Simulation summary

Q: What does r2SCAN+rVV10 give for monoclinic AuGaSe₂ (Cc)?
A: The Au-site Vzz is -40.9 ×10²¹ V/m², the EFG asymmetry parameter η at the Au site is 0.19, the size of the Au NMR quadrupolar coupling CQ is 540 MHz and the highest-frequency Au NQR line is 272 MHz.

Q: What does DFT (r2SCAN) give for monoclinic Ti₂Pd₃Al (P2/m)?
A: The Ti-site Vzz is -1.24 ×10²¹ V/m², the EFG asymmetry parameter η at the Ti site is 0.26, the size of the Ti NMR quadrupolar coupling CQ is 7.40 MHz, the highest-frequency Ti NQR line is 1.58 MHz, the Al-site Vzz is -1.37 ×10²¹ V/m² and the EFG asymmetry parameter η at the Al site is 0.31.

Task: estimate the DFT (r2SCAN) result for monoclinic Y₂AuZn₂ (C2/m).
Answer: Au-site Vzz 26.0 ×10²¹ V/m², EFG asymmetry parameter η at the Au site 0.36, size of the Au NMR quadrupolar coupling CQ 344 MHz and highest-frequency Au NQR line 176 MHz

Q: What does r2SCAN+rVV10 give for hexagonal Rb₃Na₂AuP₂ (P6₃/mmc)?
A: The Au-site Vzz is -67.8 ×10²¹ V/m² and the EFG asymmetry parameter η at the Au site is 0.00.

Task: estimate the DFT (r2SCAN) result for orthorhombic CaIrZnGa (Cmc2₁).
Answer: Ir-site Vzz -4.94 ×10²¹ V/m² and EFG asymmetry parameter η at the Ir site 0.06

Q: What does DFT (r2SCAN) give for rhombohedral CeOsP₂ (R-3m)?
A: The Os-site Vzz is 8.01 ×10²¹ V/m², the EFG asymmetry parameter η at the Os site is 0.00, the size of the Os NMR quadrupolar coupling CQ is 167 MHz and the highest-frequency Os NQR line is 83.3 MHz.

Q: What does DFT (r2SCAN) give for tetragonal NiRu₂Pt₂ (I4/mmm)?
A: The Pt-site Vzz is 7.44 ×10²¹ V/m² and the EFG asymmetry parameter η at the Pt site is 0.00.

Task: estimate the DFT (r2SCAN) result for orthorhombic BaMgAuAl₂ (Imm2).
Answer: Au-site Vzz 22.4 ×10²¹ V/m², EFG asymmetry parameter η at the Au site 0.05, size of the Au NMR quadrupolar coupling CQ 296 MHz and highest-frequency Au NQR line 148 MHz